Relaxed structures from a DFT study of Ir on Au's site at the 1/2⟨110⟩ 60° dislocation in Au (Fm-3m)

They can include metastable forms and reference structures, such as a clean host or a free molecule. Learned potentials proposed many of the starting structures, and made any amorphous part.

The defect in the dipole's cell (Au629Ir), relaxed in PBEsol with the first 429 atoms held:
630
Lattice="43.9403 0 -0.7218 1.2405 28.2963 0.7132 0 0 8.6613" pbc="T T T"
Au 36.045 0.956 -0.277
Au 20.598 1.246 -0.286
Au 27.482 3.318 -0.309
Au 32.586 3.256 -0.284
Au 22.343 3.484 -0.265
Au 42.462 10.467 -0.264
Au 44.093 12.923 -0.321
Au 37.706 3.279 -0.156
Au 29.203 5.614 -0.243
Au 34.266 5.583 -0.192
Au 24.117 5.735 -0.234
Au 30.933 7.942 -0.177
Au 25.957 8.037 -0.189
Au 40.888 8.031 -0.162
Au 37.557 10.347 -0.157
Au 39.202 12.779 -0.186
Au 40.848 15.215 -0.201
Au 42.473 17.647 -0.219
Au 41.219 1.049 -0.068
Au 39.33 5.637 -0.109
Au 35.922 7.942 -0.146
Au 42.842 3.41 -0.025
Au 3.418 10.666 0.269
Au 1.867 8.208 0.388
Au 1.799 15.387 0.369
Au 20.11 27.293 0.397
Au 40.818 26.998 0.543
Au 42.774 22.468 0.58
Au 0.494 5.775 0.713
Au 44.384 24.811 0.692
Au 2.457 1.239 0.805
Au 4.097 3.591 0.917
Au 7.662 1.351 1.085
Au 30.035 3.273 1.136
Au 18.012 1.334 1.193
Au 12.848 1.4 1.218
Au 35.143 3.259 1.212
Au 24.919 3.391 1.15
Au 19.751 3.582 1.217
Au 31.735 5.588 1.218
Au 26.666 5.664 1.198
Au 21.545 5.822 1.233
Au 5.761 5.899 1.224
Au 43.357 8.107 1.224
Au 40.011 10.398 1.245
Au 41.647 12.837 1.196
Au 43.294 15.285 1.17
Au 38.634 0.983 1.28
Au 9.334 3.659 1.262
Au 14.542 3.7 1.284
Au 36.798 5.597 1.295
Au 16.305 5.97 1.303
Au 33.429 7.931 1.283
Au 28.44 7.978 1.257
Au 38.409 7.977 1.301
Au 23.492 8.119 1.263
Au 18.646 8.322 1.307
Au 41.597 20.023 1.274
Au 43.805 1.14 1.448
Au 40.27 3.332 1.357
Au 41.872 5.698 1.374
Au 11.007 5.981 1.366
Au 9.122 8.33 1.445
Au 13.89 8.419 1.369
Au 20.42 10.669 1.357
Au 15.572 10.831 1.417
Au 10.721 10.801 1.496
Au 12.356 13.234 1.533
Au 17.24 13.196 1.471
Au 18.917 15.545 1.533
Au 4.005 22.616 1.545
Au 2.067 27.171 1.468
Au 5.866 10.718 1.619
Au 7.485 13.149 1.627
Au 9.132 15.587 1.625
Au 14.023 15.634 1.564
Au 10.79 18.008 1.618
Au 15.715 18.008 1.606
Au 7.477 20.34 1.625
Au 12.456 20.394 1.639
Au 9.081 22.722 1.625
Au 5.604 24.982 1.56
Au 7.237 27.334 1.633
Au 4.296 8.295 1.67
Au 4.246 15.476 1.737
Au 5.88 17.917 1.686
Au 2.531 20.204 1.712
Au 17.445 20.357 1.665
Au 14.144 22.739 1.703
Au 10.732 25.063 1.705
Au 0.971 10.565 1.813
Au 2.598 13.026 1.765
Au 0.98 17.745 1.847
Au 15.841 25.058 1.786
Au 12.407 27.382 1.825
Au 17.54 27.356 1.858
Au 41.772 24.726 1.986
Au 43.414 27.073 2.108
Au 1.488 3.501 2.22
Au 3.093 5.848 2.314
Au 5.052 1.319 2.366
Au 36.045 0.956 2.61
Au 20.598 1.246 2.601
Au 10.262 1.38 2.627
Au 27.482 3.318 2.578
Au 32.586 3.256 2.603
Au 22.343 3.484 2.622
Au 6.723 3.623 2.591
Au 29.203 5.614 2.644
Au 42.462 10.467 2.623
Au 44.093 12.923 2.566
Au 44.024 20.101 2.555
Au 15.429 1.388 2.66
Au 37.706 3.279 2.731
Au 11.938 3.695 2.737
Au 17.148 3.66 2.698
Au 34.266 5.583 2.695
Au 24.117 5.735 2.653
Au 18.942 5.908 2.709
Au 30.933 7.942 2.711
Au 35.922 7.942 2.741
Au 25.957 8.037 2.698
Au 40.888 8.031 2.725
Au 21.054 8.219 2.725
Au 37.557 10.347 2.73
Au 39.202 12.779 2.701
Au 40.848 15.215 2.687
Au 42.473 17.647 2.668
Au 41.219 1.049 2.819
Au 39.33 5.637 2.779
Au 8.383 5.939 2.796
Au 13.651 5.997 2.784
Au 11.514 8.386 2.846
Au 16.263 8.397 2.781
Au 22.843 10.556 2.78
Au 17.998 10.77 2.828
Au 42.842 3.41 2.863
Au 13.146 10.839 2.897
Au 19.678 13.114 2.891
Au 14.798 13.238 2.943
Au 1.439 22.538 2.922
Au 3.031 24.902 2.941
Au 6.713 8.3 2.967
Au 8.297 10.752 2.992
Au 9.92 13.196 3.019
Au 11.576 15.624 3.033
Au 16.472 15.608 2.99
Au 18.173 17.963 3.049
Au 6.548 22.679 3.028
Au 4.653 27.264 2.984
Au 5.044 13.1 3.134
Au 6.69 15.538 3.118
Au 8.333 17.971 3.086
Au 13.252 18.023 3.052
Au 4.998 20.283 3.091
Au 9.963 20.378 3.069
Au 14.952 20.387 3.098
Au 11.613 22.74 3.112
Au 8.168 25.039 3.072
Au 3.418 10.666 3.156
Au 3.428 17.845 3.199
Au 16.676 22.719 3.165
Au 18.393 25.019 3.232
Au 13.289 25.069 3.204
Au 9.827 27.364 3.191
Au 1.867 8.208 3.275
Au 1.799 15.387 3.256
Au 20.11 27.293 3.284
Au 14.975 27.384 3.3
Au 40.818 26.998 3.43
Au 42.774 22.468 3.467
Au 0.494 5.775 3.6
Au 44.384 24.811 3.579
Au 2.457 1.239 3.692
Au 4.097 3.591 3.804
Au 7.662 1.351 3.972
Au 30.035 3.273 4.023
Au 24.919 3.391 4.037
Au 18.012 1.334 4.08
Au 12.848 1.4 4.105
Au 35.143 3.259 4.099
Au 19.751 3.582 4.104
Au 9.334 3.659 4.149
Au 31.735 5.588 4.105
Au 26.666 5.664 4.085
Au 21.545 5.822 4.12
Au 5.761 5.899 4.111
Au 28.44 7.978 4.144
Au 43.357 8.107 4.111
Au 40.011 10.398 4.132
Au 41.647 12.837 4.083
Au 43.294 15.285 4.057
Au 38.634 0.983 4.167
Au 40.27 3.332 4.244
Au 14.542 3.7 4.171
Au 36.798 5.597 4.182
Au 16.305 5.97 4.191
Au 33.429 7.931 4.17
Au 38.409 7.977 4.188
Au 23.492 8.119 4.15
Au 18.646 8.322 4.194
Au 20.42 10.669 4.245
Au 41.597 20.023 4.161
Au 43.805 1.14 4.335
Au 41.872 5.698 4.261
Au 11.007 5.981 4.253
Au 9.122 8.33 4.332
Au 13.89 8.419 4.257
Au 15.572 10.831 4.304
Au 10.721 10.801 4.383
Au 12.356 13.234 4.42
Au 17.24 13.196 4.358
Au 18.917 15.545 4.42
Au 4.005 22.616 4.433
Au 5.604 24.982 4.447
Au 2.067 27.171 4.355
Au 5.866 10.718 4.506
Au 7.485 13.149 4.514
Au 9.132 15.587 4.512
Au 14.023 15.634 4.451
Au 10.79 18.008 4.505
Au 15.715 18.008 4.493
Au 7.477 20.34 4.512
Au 12.456 20.394 4.526
Au 9.081 22.722 4.512
Au 7.237 27.334 4.52
Au 4.296 8.295 4.557
Au 4.246 15.476 4.624
Au 5.88 17.917 4.573
Au 2.531 20.204 4.599
Au 17.445 20.357 4.552
Au 14.144 22.739 4.59
Au 10.732 25.063 4.592
Au 0.971 10.565 4.7
Au 2.598 13.026 4.652
Au 0.98 17.745 4.734
Au 15.841 25.058 4.673
Au 12.407 27.382 4.712
Au 17.54 27.356 4.746
Au 41.772 24.726 4.873
Au 43.414 27.073 4.996
Au 1.488 3.501 5.107
Au 3.093 5.848 5.201
Au 5.052 1.319 5.253
Au 44.024 20.101 5.442
Au 36.045 0.956 5.497
Au 20.598 1.246 5.488
Au 10.262 1.38 5.514
Au 15.429 1.388 5.547
Au 27.482 3.318 5.465
Au 32.586 3.256 5.49
Au 22.343 3.484 5.51
Au 6.723 3.623 5.478
Au 29.203 5.614 5.531
Au 24.117 5.735 5.54
Au 42.462 10.467 5.51
Au 44.093 12.923 5.453
Au 37.706 3.279 5.618
Au 11.938 3.695 5.624
Au 17.148 3.66 5.586
Au 34.266 5.583 5.582
Au 18.942 5.908 5.596
Au 30.933 7.942 5.598
Au 35.922 7.942 5.628
Au 25.957 8.037 5.586
Au 40.888 8.031 5.612
Au 21.054 8.219 5.612
Au 37.557 10.347 5.617
Au 39.202 12.779 5.588
Au 40.848 15.215 5.574
Au 42.473 17.647 5.555
Au 41.219 1.049 5.706
Au 39.33 5.637 5.666
Au 8.383 5.94 5.683
Au 13.651 5.997 5.671
Au 11.514 8.386 5.733
Au 16.263 8.397 5.668
Au 22.843 10.556 5.667
Au 17.998 10.77 5.715
Au 42.842 3.41 5.75
Au 13.145 10.839 5.784
Au 19.678 13.114 5.778
Au 14.798 13.238 5.83
Au 1.439 22.538 5.809
Au 3.031 24.902 5.828
Au 6.713 8.3 5.855
Au 8.297 10.752 5.879
Au 9.92 13.196 5.906
Au 11.576 15.624 5.92
Au 16.472 15.608 5.877
Au 13.252 18.023 5.939
Au 18.173 17.963 5.936
Au 6.548 22.679 5.916
Au 4.653 27.264 5.871
Au 3.418 10.666 6.043
Au 5.044 13.1 6.021
Au 6.69 15.538 6.005
Au 8.333 17.971 5.973
Au 4.998 20.283 5.978
Au 9.963 20.378 5.956
Au 14.952 20.387 5.985
Au 11.613 22.74 5.999
Au 8.168 25.039 5.959
Au 1.799 15.387 6.143
Au 3.428 17.845 6.086
Au 16.676 22.719 6.052
Au 18.393 25.019 6.119
Au 13.289 25.069 6.091
Au 9.827 27.364 6.078
Au 1.867 8.208 6.162
Au 20.11 27.293 6.171
Au 14.975 27.384 6.187
Au 40.818 26.998 6.317
Au 42.774 22.468 6.354
Au 0.494 5.775 6.487
Au 44.384 24.811 6.466
Au 2.457 1.239 6.579
Au 4.097 3.591 6.692
Au 7.662 1.351 6.859
Au 30.035 3.273 6.91
Au 24.919 3.391 6.925
Au 43.294 15.285 6.944
Au 18.012 1.334 6.968
Au 12.848 1.4 6.992
Au 35.143 3.259 6.987
Au 19.751 3.582 6.991
Au 9.334 3.659 7.037
Au 31.735 5.588 6.992
Au 26.666 5.664 6.973
Au 21.545 5.822 7.007
Au 5.761 5.899 6.998
Au 28.44 7.978 7.031
Au 23.492 8.119 7.038
Au 43.357 8.107 6.999
Au 40.011 10.398 7.019
Au 41.647 12.837 6.971
Au 41.597 20.023 7.048
Au 38.634 0.983 7.053
Au 40.27 3.332 7.131
Au 14.542 3.7 7.058
Au 36.798 5.597 7.069
Au 41.872 5.698 7.149
Au 11.007 5.981 7.14
Au 16.305 5.97 7.078
Au 33.429 7.931 7.057
Au 38.409 7.977 7.075
Au 18.646 8.322 7.081
Au 13.89 8.419 7.144
Au 20.42 10.669 7.131
Au 43.805 1.14 7.223
Au 9.122 8.33 7.219
Au 15.572 10.831 7.191
Au 17.24 13.196 7.245
Au 2.067 27.171 7.242
Au 10.721 10.801 7.27
Au 12.356 13.234 7.307
Au 18.917 15.545 7.307
Au 14.023 15.634 7.338
Au 4.005 22.616 7.32
Au 5.604 24.982 7.334
Au 4.296 8.295 7.444
Au 5.866 10.718 7.393
Au 7.485 13.149 7.402
Au 9.132 15.587 7.399
Au 10.79 18.008 7.392
Au 15.715 18.008 7.38
Au 7.477 20.34 7.399
Au 12.456 20.394 7.413
Au 17.445 20.357 7.439
Au 9.081 22.722 7.399
Au 7.237 27.334 7.407
Au 2.598 13.026 7.539
Au 4.246 15.476 7.511
Au 5.88 17.917 7.461
Au 2.531 20.204 7.486
Au 14.144 22.739 7.477
Au 10.732 25.063 7.479
Au 0.971 10.565 7.586
Au 0.98 17.745 7.621
Au 15.841 25.058 7.56
Au 12.407 27.382 7.599
Au 17.54 27.356 7.633
Au 41.772 24.726 7.76
Au 43.414 27.073 7.883
Au 1.488 3.502 7.994
Au 5.052 1.319 8.14
Au 3.093 5.848 8.088
Au 44.024 20.101 8.33
Au 10.262 1.38 8.401
Au 15.429 1.388 8.434
Au 6.723 3.623 8.365
Au 11.938 3.695 8.511
Au 17.148 3.66 8.472
Au 18.942 5.908 8.483
Au 21.054 8.219 8.499
Au 8.383 5.939 8.569
Au 13.651 5.997 8.558
Au 11.514 8.386 8.62
Au 16.263 8.397 8.555
Au 22.843 10.556 8.554
Au 17.998 10.77 8.602
Au 6.713 8.3 8.741
Au 13.146 10.839 8.671
Au 19.678 13.114 8.665
Au 14.798 13.238 8.717
Au 1.439 22.538 8.695
Au 3.031 24.902 8.715
Au 8.297 10.752 8.766
Au 9.92 13.196 8.793
Au 11.576 15.624 8.807
Au 16.472 15.608 8.764
Au 13.252 18.023 8.826
Au 18.173 17.963 8.823
Au 9.963 20.378 8.843
Au 6.548 22.679 8.802
Au 8.168 25.039 8.846
Au 4.653 27.264 8.757
Au 5.044 13.1 8.908
Au 6.69 15.538 8.892
Au 8.333 17.971 8.86
Au 4.998 20.283 8.865
Au 14.952 20.387 8.872
Au 11.613 22.74 8.886
Au 16.676 22.719 8.939
Au 3.428 17.845 8.973
Au 18.393 25.019 9.006
Au 13.289 25.069 8.977
Au 9.827 27.364 8.965
Au 14.975 27.384 9.074
Au 30.895 0.941 -0.378
Au 25.768 1.043 -0.36
Au 32.636 10.305 -0.126
Au 27.719 10.378 -0.125
Au 29.42 12.734 -0.062
Au 34.315 12.698 -0.103
Au 35.974 15.123 -0.087
Au 37.598 17.569 -0.059
Au 24.545 12.907 -0.034
Au 31.095 15.101 -0.011
Au 26.228 15.262 0.038
Au 32.766 17.473 0.032
Au 39.175 20.023 -0.027
Au 21.355 15.454 0.075
Au 27.916 17.613 0.1
Au 23.057 17.795 0.145
Ir 29.645 19.899 0.141
Au 34.373 19.934 0.087
Au 32.205 22.33 0.144
Au 37.485 22.381 0.128
Au 24.857 20.135 0.195
Au 19.935 20.301 0.223
Au 26.889 22.447 0.214
Au 33.916 24.622 0.19
Au 28.723 24.651 0.219
Au 21.754 22.605 0.27
Au 39.146 24.697 0.32
Au 23.525 24.864 0.301
Au 30.439 26.934 0.263
Au 35.6 26.936 0.293
Au 25.277 27.098 0.321
Au 33.463 0.94 1.094
Au 28.333 0.975 1.065
Au 23.187 1.142 1.116
Au 30.174 10.327 1.319
Au 35.099 10.312 1.309
Au 25.275 10.458 1.323
Au 36.76 12.732 1.306
Au 38.408 15.17 1.305
Au 40.026 17.602 1.317
Au 31.867 12.698 1.365
Au 26.977 12.805 1.392
Au 22.111 13.007 1.426
Au 33.537 15.086 1.401
Au 35.178 17.519 1.438
Au 28.654 15.158 1.458
Au 23.788 15.346 1.5
Au 30.326 17.523 1.504
Au 31.991 19.91 1.541
Au 36.764 19.991 1.492
Au 25.483 17.688 1.568
Au 20.621 17.89 1.601
Au 27.285 20.034 1.595
Au 29.541 22.299 1.585
Au 34.862 22.343 1.564
Au 31.31 24.611 1.642
Au 22.41 20.225 1.659
Au 40.107 22.419 1.682
Au 24.315 22.525 1.692
Au 19.211 22.672 1.725
Au 36.533 24.662 1.659
Au 26.118 24.762 1.707
Au 33.014 26.92 1.706
Au 27.867 26.991 1.728
Au 20.953 24.952 1.774
Au 38.205 26.968 1.828
Au 22.689 27.203 1.807
Au 30.896 0.941 2.509
Au 25.768 1.044 2.526
Au 32.636 10.307 2.762
Au 27.719 10.378 2.762
Au 29.419 12.734 2.824
Au 34.314 12.698 2.785
Au 35.974 15.123 2.801
Au 37.598 17.569 2.83
Au 24.542 12.896 2.852
Au 31.091 15.111 2.872
Au 26.216 15.233 2.924
Au 32.747 17.494 2.918
Au 39.176 20.023 2.86
Au 21.355 15.454 2.962
Au 27.893 17.565 2.993
Au 23.057 17.794 3.031
Au 29.644 19.915 3.006
Au 34.365 19.937 2.969
Au 32.216 22.327 3.031
Au 37.487 22.381 3.016
Au 24.868 20.132 3.077
Au 19.934 20.301 3.11
Au 26.921 22.428 3.1
Au 28.733 24.642 3.099
Au 33.926 24.627 3.076
Au 30.439 26.936 3.15
Au 21.757 22.605 3.158
Au 39.146 24.697 3.207
Au 23.527 24.864 3.189
Au 35.604 26.94 3.18
Au 25.279 27.095 3.209
Au 33.464 0.941 3.981
Au 28.333 0.975 3.952
Au 23.188 1.143 4.002
Au 30.174 10.326 4.205
Au 35.099 10.314 4.196
Au 25.275 10.454 4.211
Au 36.76 12.732 4.193
Au 38.409 15.169 4.192
Au 40.027 17.602 4.204
Au 31.864 12.706 4.253
Au 26.977 12.797 4.281
Au 22.11 13.007 4.314
Au 28.654 15.14 4.347
Au 33.532 15.096 4.285
Au 35.17 17.523 4.323
Au 23.785 15.344 4.389
Au 30.32 17.504 4.403
Au 31.997 19.908 4.448
Au 36.762 19.991 4.378
Au 25.474 17.684 4.456
Au 20.622 17.891 4.488
Au 27.274 20.017 4.498
Au 22.412 20.225 4.544
Au 29.572 22.334 4.499
Au 34.86 22.34 4.451
Au 31.322 24.62 4.527
Au 36.533 24.661 4.546
Au 40.109 22.419 4.569
Au 24.325 22.522 4.576
Au 19.211 22.672 4.611
Au 26.126 24.758 4.591
Au 33.017 26.922 4.593
Au 27.869 26.99 4.613
Au 20.952 24.952 4.661
Au 38.205 26.967 4.715
Au 22.689 27.204 4.694
Au 30.896 0.942 5.396
Au 25.768 1.043 5.414
Au 32.636 10.306 5.647
Au 27.719 10.376 5.65
Au 29.42 12.73 5.712
Au 34.314 12.702 5.67
Au 24.542 12.896 5.74
Au 35.973 15.124 5.685
Au 37.596 17.57 5.714
Au 39.176 20.023 5.748
Au 31.091 15.11 5.771
Au 26.216 15.234 5.813
Au 21.355 15.454 5.85
Au 32.747 17.492 5.812
Au 27.895 17.566 5.87
Au 23.057 17.796 5.92
Au 29.64 19.922 5.938
Au 34.363 19.937 5.866
Au 32.217 22.328 5.919
Au 37.486 22.381 5.901
Au 24.866 20.133 5.973
Au 19.934 20.301 5.997
Au 26.916 22.43 5.981
Au 21.756 22.605 6.042
Au 28.732 24.643 5.997
Au 33.926 24.627 5.965
Au 30.439 26.935 6.037
Au 39.146 24.696 6.094
Au 23.527 24.864 6.073
Au 35.604 26.94 6.068
Au 25.278 27.098 6.093
Au 28.334 0.974 6.838
Au 33.464 0.94 6.869
Au 23.187 1.143 6.89
Au 30.174 10.326 7.093
Au 35.099 10.314 7.082
Au 25.275 10.456 7.099
Au 31.866 12.698 7.138
Au 36.76 12.732 7.079
Au 38.408 15.17 7.079
Au 40.025 17.602 7.091
Au 26.977 12.802 7.17
Au 22.111 13.007 7.202
Au 33.538 15.089 7.171
Au 28.654 15.152 7.235
Au 35.178 17.52 7.207
Au 23.788 15.348 7.277
Au 30.323 17.524 7.303
Au 25.484 17.691 7.343
Au 36.763 19.991 7.264
Au 34.861 22.342 7.339
Au 20.621 17.89 7.375
Au 31.989 19.913 7.354
Au 27.284 20.043 7.403
Au 22.409 20.225 7.431
Au 29.531 22.302 7.413
Au 31.31 24.611 7.411
Au 36.532 24.661 7.434
Au 40.108 22.418 7.456
Au 24.314 22.525 7.461
Au 19.21 22.672 7.498
Au 26.117 24.764 7.474
Au 20.953 24.951 7.548
Au 33.015 26.92 7.48
Au 27.866 26.992 7.501
Au 38.204 26.968 7.602
Au 22.689 27.203 7.581
